(110)-oriented Hf2TiCN2 surface [No. 139], film 8.9 angstroms in thickness / PBE / mean NN distance: 2.143 Å / film thickness measured between the outermost atomic centers: 6.776 Å / minimum atomic pair distance r_min: 2.030 Å